Calculated properties

Ta2WMoS8 (Imm2), O substituting for S (site 3 of 4), 1 in 16 | LDA | density of states within about 0.4 eV of the Fermi level 0.316 states/eV per atom